Simulation summary

Calculations on a free-standing 0.83 nm diameter [100] nanowire of IrAl [Pm-3m] (12 atoms per repeat, as Al6Ir6) with r²SCAN yield an average relaxation-induced bond strain with respect to the ideal as-cut geometry of -1.6 % and a maximum transverse internuclear separation d_max in the wire of 7.2 angstrom.
With r²SCAN, we obtain for a free-standing 1.06 nm diameter [100] nanowire of WSi2 [I4/mmm] (21 atoms per repeat, as W7Si14) (remark: magnetic here, unlike the bulk, perhaps spuriously) an average relaxation-induced bond strain with respect to the ideal as-cut geometry of -1.3 % and a maximum transverse internuclear separation d_max in the wire of 10.1 angstrom.
With r²SCAN, we obtain for a free-standing 1.21 nm diameter [2-1-10] nanowire of MoP [P-6m2] (26 atoms per repeat, as Mo13P13) (remark: magnetic here, unlike the bulk, perhaps spuriously) an average relaxation-induced bond strain with respect to the ideal as-cut geometry of -0.8 % and a maximum transverse internuclear separation d_max in the wire of 11.5 angstrom.